Calculated properties

NaCuZrTe3 [Pnma], (100)-oriented surface, 7.4 Å thick layer; MACE-MPA-0+D3(BJ) (machine-learned potential); surface energy σ: 0.38 J m-2